DFT results

PBEsol on HSE06 geometries predicts that N on O's site next to Si on Al's site in θ-Al2O3 (C2/m) (charge +1, spin 1/2, on the Al site with 4 O at a mean 1.77 Å and the O site with 3 Al at a mean 1.79 Å, about C1 symmetry, nucleus: O with 1 Si at 1.64 Å and 2 Al at 1.97 to 1.98 Å, 2.69 Å from the atom with the most spin) has a ¹⁷O isotropic hyperfine coupling constant of -1.48 MHz, a ¹⁷O anisotropic hfi parameter (A∥ − a)/2 of -4.41 MHz and a Voronoi atomic spin population ρ of 0.025 electrons.

HSE06 gives Sc_Zr in monoclinic ZrO2 (P2_1/c) (charge 0, spin 1/2, about C1 symmetry, nucleus: O with 2 Zr at 2.17 to 2.26 Å and 1 Sc at 2.20 Å, with the most spin) (remark: a lower, rearranged state exists) a ¹⁷O isotropic hyperfine coupling constant of -43.8 MHz, a ¹⁷O anisotropic hfi parameter (A∥ − a)/2 of -124 MHz, an oxygen-17 quadrupole coupling constant (QCC) of -14.8 MHz, a quadrupolar asymmetry parameter η_Q of 0.09, a Voronoi atomic spin population ρ of 0.845 electrons and an atomic s spin population ρ_s (PAW sphere) of 0.012 electrons.

PBEsol on HSE06 geometries gives a nearest-neighbor Si_Hf–H_i pair in HfZrO4 (Pc) (polar orthorhombic phase, Hf and Zr in alternate (001) planes, charge 0, spin 1/2, about C1 symmetry, nucleus: O with 1 Si at 1.64 Å, 1 Hf at 2.21 Å and 1 Zr at 2.22 Å, 1.64 Å from the atom with the most spin) (remark: this charge is never the stable one) a ¹⁷O isotropic hyperfine coupling constant of -52.6 MHz, a ¹⁷O anisotropic hfi parameter (A∥ − a)/2 of -11.9 MHz and a Voronoi atomic spin population ρ of 0.073 electrons.

r2SCAN on HSE06 geometries predicts that a nearest-neighbor Al_Hf–Ta_Hf pair in m-HfO2 (charge +1, spin 1/2, about C1 symmetry, nucleus: O with 3 Hf at 2.03 to 2.16 Å, 2.94 Å from the atom with the most spin) (remark: a lower, rearranged state exists; in a test radical the isotropic part was over 25% off the all-electron value) has a ¹⁷O isotropic hyperfine coupling constant of -5.04 MHz and a ¹⁷O anisotropic hfi parameter (A∥ − a)/2 of -5.30 MHz.

PBEsol on HSE06 geometries predicts that a nearest-neighbor Be_Ga–H_i pair in β-Ga2O3 (charge +1, spin 1/2, on the Ga site with 4 O at a mean 1.84 Å, about C1 symmetry, nucleus: O with 1 Be at 1.73 Å and 2 Ga at 1.93 to 2.11 Å, with the most spin) has a ¹⁷O isotropic hyperfine coupling constant of -35.0 MHz, a ¹⁷O anisotropic hfi parameter (A∥ − a)/2 of -82.1 MHz, an oxygen-17 quadrupole coupling constant (QCC) of -5.14 MHz and a Voronoi atomic spin population ρ of 0.534 electrons.